Computed values

We ran r2SCAN on La7Rh2Ge2 (Imm2) and found that its mean atoms-in-molecules (AIM) basin volume for La is 26.3 Å3, its mean atoms-in-molecules (AIM) basin volume for Rh is 32.6 Å3 and its mean atoms-in-molecules (AIM) basin volume for Ge is 34.2 Å3.
When TlPO$_4$·H$_2$O (#2) is calculated with r2SCAN, the enthalpy of formation is -1.53 eV atom⁻¹.
We ran r2SCAN+rVV10 on La$_4$Bi$_2$PS (#74) and found that its imaginary part of the interband dielectric function at 0.5 eV is 8.4, its imaginary part of the interband dielectric function at 0.75 eV is 2.8, its imaginary part of the interband dielectric function at 1 eV is 4.2, its imaginary part of the interband dielectric function at 1.25 eV is 7.6, its imaginary part of the interband dielectric function at 1.5 eV is 8.3 and its imaginary part of the interband dielectric function at 2 eV is 6.6.
We ran r2SCAN on Sc$_6$GaP$_2$S$_3$ (#12) and found that its enthalpy of formation is -1.74 eV atom⁻¹.